amorphous InGaZnO₄, Zn atom (bonded to 5 O; 2.62 Å from the defect) at interstitial H (charge -1; as a hydroxyl; nearest metals Zn at 2.5 Å, Zn at 2.6 Å, In at 2.6 Å, In at 2.8 Å and Ga at 2.9 Å) by LAK on r2SCAN geometries (remark: such values missed their lab check; a learned potential made the glass; metals trap two of the electrons, and in HSE06 such forms are almost never as stable as charge +1; includes a lasting rearrangement of the glass) → C_Q(⁶⁷Zn) -6.5 MHz